DFT results

Si dangling bond (backed by three O) with B in place of the Si near the interface of nitrided SiO2 on Si(001), 5.9 Å into the a-SiO2 from interface 1 | HISS (remark: one site in one model; not checked against measurements) | passivation reaction energy (negative if exothermic) exchanging atoms with α-rhombohedral B and Si (Fermi level at mid-gap of Si): -1.15 eV
B substituting for the Si atom at a dangling-bond site (three Si back bonds) near the Si2N2O/Si(001) interface, 1.0 angstroms inside the silicon from interface 2 | HISS (remark: one site in one model; not checked against measurements) | passivation reaction energy (negative if exothermic) exchanging atoms with α-rhombohedral B and Si (Fermi level at mid-gap of Si): 1.04 eV